Computed values

Ni3ZnO4 (Pm-3n) by r2SCAN meta-GGA → energy of formation -1.1 eV per atom
Al3AsPSb (P3m1, no. 156) by r2SCAN meta-GGA (remark: doubtful: it includes the strain energy of another functional's geometry) → energy of formation -0.5 eV per atom
FeH2InSe4 (Pm, no. 6) by DFT-LDA → energy of formation -0.2 eV per atom
Ge3Ir2Pt2Si (Pm, no. 6) by DFT (PBEsol) → energy of formation -0.5 eV per atom
As2EuKPt2 (P-3m1, no. 164) by DFT (PBEsol) → energy of formation -0.7 eV per atom
CuGe2 (I4/mcm, no. 140), Fmmm symmetry prior to relaxation by PET-OMat-S (machine-learned potential) → energy of formation 0.1 eV per atom
HfO5W (Pmn21, no. 31) by TPSS (remark: doubtful: it includes the strain energy of another functional's geometry) → energy of formation -2.6 eV per atom
Ca2O6TiZr (P4/mmm, no. 123) by DFT (PBEsol) → energy of formation -3.2 eV per atom
Hf2O8TaTi (P2, no. 3) by DFT (PBEsol) → energy of formation -3.3 eV per atom
Nb2WReS8 (P3m1) by PBE+D3(BJ) → energy of formation -0.9 eV per atom
AgClNP (R3m, no. 160) by DFT (PBE) (remark: doubtful: it includes the strain energy of another functional's geometry) → energy of formation 0.4 eV per atom
CuIn4 (I4/mmm) by DFT (PBE) → energy of formation 0.1 eV per atom